First-principles data

| formula | symmetry | functional | remark | electro-optic coefficient r41 [pm/V] | electro-optic coefficient r63 [pm/V] |
|---|---|---|---|---|---|
| tetragonal Ho2Be2SiO7 | P-421m | DFT-r2SCAN | signs depend on the cell's orientation | -0.20 | -0.09 |